Q: What does LDA give for Mn2Fe3Pt3 (Pmm2) (cell parameters taken from Mn2Fe3Co3)?
A: The theoretical band gap is 0.00 eV.

Task: estimate the SevenNet-l3i5 (machine-learned potential) result for LaTiBiO6 (P312).
Answer: volume 14.7 Å³/atom